Computed values

According to optB88-vdW//rev-vdW-DF2, the surface reaction CH3OH_ads → CH3_ads + OH_ads on Mo(110) with a Cl precoverage of 5.3 × 10¹⁴ atoms/cm² (surface cell area 1.12 nm²) (remark: the same calculation in rev-vdW-DF2 missed its lab check on clean surfaces' barriers; a structure isn't fully relaxed; a lower path, on which other bonds change too, may exist) has a transition-state energy relative to the adsorbed reactant of 1.24 eV, a TS energy vs. gas-phase reactant of 0.49 eV and a TS energy shift, covered minus clean surface, gas-referenced of 0.34 eV.
At the r²SCAN-D4//ωB97X-D3(BJ) level, the gas-phase dissociation AlMe2(NC4H8) → AlMe(NC4H8) + CH3 (ligand: pyrrolidino) (remark: not checked against measurements) shows a D_0 of 3.28 eV.
At the r²SCAN molecular dynamics level, the recoil ejection of SiO(CH3) from the surface of SiO2(101) (α-cristobalite) with OCH3 at 4.9 per nm² (31.68 eV center-of-mass recoil of SiO(CH3) along the outward normal, with its Si atom 3.33 Å below the highest atom and 3 Si-O bonds to the substrate, cell area 1.63 nm², T = 0 K, one trajectory) shows a kinetic energy of SiO(CH3) along the surface normal at t = 5.3 fs of 28.62 eV, a kinetic energy of SiO(CH3) along the surface normal at t = 10.56 fs of 23.09 eV, a kinetic energy of SiO(CH3) along the surface normal at t = 16.57 fs of 17.59 eV, a kinetic energy of SiO(CH3) along the surface normal at t = 24.12 fs of 13.66 eV, a kinetic energy of SiO(CH3) along the surface normal at t = 31.28 fs of 12.09 eV and a kinetic energy of SiO(CH3) along the surface normal at t = 40.07 fs of 10.19 eV.
According to HSE, B on N's site in h-BN [P63/mmc] (at the measured lattice, charge +1, spin 1/2, about C1 symmetry, nucleus: B with 2 N at 1.44 to 1.45 Å and 1 B at 1.69 Å, 1.69 Å from the atom with the most spin) (remark: the state is in doubt; in a test radical the isotropic part was over 25% off the all-electron value) has an isotropic hyperfine parameter a for ¹¹B of -7.34 MHz and a dipolar hyperfine coupling T of ¹¹B (A∥ = a_iso + 2T) of 2.55 MHz.
At the HSE06-D3(BJ)//r²SCAN+rVV10 level, the etch step (*Si)2(*SiH)SiH + HCl(g) → (*Si)2SiHCl + *SiH2 (HCl breaking the Si-Si dimer bond; doped with P; P in place of a subsurface Si, two bonds from the site) on H-terminated Si(100)-(2×1) (one H per dimer atom) (1.18 nm² surface cell) (remark: r2SCAN+rVV10 missed its lab check on barriers; a state is metallic, and so sensitive to the k-mesh; for very heavy doping, and the dopant's effect is uncertain by about 0.1 eV; its electronic state is in doubt) shows a forward barrier from the adsorbed state of 1.43 eV and an overall energy barrier (largest rise from any state to a later one) of 1.43 eV.
According to r²SCAN+rVV10, the etch step *TiF + *O + HF(g) + HF(g) → *TiF-F + *O-H + HF(g) (HF splitting its H-F bond over TiF and O, with a second HF as the proton's relay) on anatase TiO2(001) fluorinated with 4.7 terminal F nm⁻² (1.28 nm² surface cell) has a zero-point-energy correction to the reactant co-adsorption energy before reaction of 0.10 eV and a change in zero-point energy from the separated reactants to the separated products of 0.08 eV.
According to r²SCAN, an O atom (bonded to 2 In and 1 Ga; 3.54 Å from the defect) at interstitial H (charge -1; as H on metal; nearest metals In at 1.9 Å, In at 1.9 Å, Ga at 3.2 Å, Ga at 3.3 Å and Ga at 3.3 Å) in amorphous In-Ga-Zn-O (In:Ga:Zn = 3:1:1) (remark: such values missed their lab check; a learned potential made the glass; usually not the lowest form at this charge) has a C_Q(¹⁷O) of 5.19 MHz and a η (EFG) of 0.14.
According to LC-ωPBE-D3(BJ)/SMD//B3LYP-D4 with no outer waters, the aqueous conversion of [NiF4(H2O)2]⁻ (octahedral, doublet) to [NiF4(H2O)]⁻ (trigonal bipyramidal, quartet) (mass-balanced with liquid-phase water) (remark: not checked against measurements) has a Gibbs energy change under standard-state conditions at 25 °C of 17.6 kJ mol⁻¹.
At the rev-vdW-DF2//r²SCAN+rVV10 level, the removal of one surface atom as GaO(g) on initially clean GaAs(110) after adsorption of 0.7 O atoms per nm² (1.35 nm² surface cell) (remark: not checked against measurements; a rebuilt layer, which a real surface needn't reach; an upper bound) shows a ΔE_removal at the most favorable site found, with any ligands drawn from the surface of 5.89 eV.
According to r²SCAN, an O atom (bonded to 1 In, 1 Ga and 1 Zn; 3.15 Å from the defect) at an O vacancy (charge 0; the missing O was bonded to 2 In, 1 Ga and 1 Zn; nearest metals In at 1.8 Å, Zn at 1.9 Å, In at 2.3 Å, Zn at 3.2 Å and Ga at 3.2 Å) in amorphous In-Ga-Zn-O (In:Ga:Zn = 1:3:2) (remark: not checked against measurements; a learned potential made the glass; includes a lasting rearrangement of the glass; with the core hole its sign may differ) has an initial-state ΔBE(O 1s) vs. the O mean in the defect-free film of -0.30 eV and an O 1s BE shift (initial state only, same atom, defective minus pristine) of 0.05 eV.
At the ωB97M-V/C-PCM//B3LYP-D4 level, the neutral aqueous hydrolysis of Si(SiH3)3-H (a molecular model of silicon) at the Si–H bond (6 additional explicit water molecules, pure water, associative pathway, not the lowest one found) (remark: this method missed its lab check) shows a largest free energy barrier at 25 °C measured from the reactants or any preceding minimum of 160.6 kJ mol⁻¹.
At the BEEF-vdW on rev-vdW-DF2 geometries level, an ordered monolayer of the thiol C8H18S (R-SH → RS* + ½ H2, R = octyl) on bare Al(111) substrate (Γ = 4.15 molecules nm⁻², 2/cell) (remark: not checked against measurements) shows a work function of the bare surface of 4.27 eV.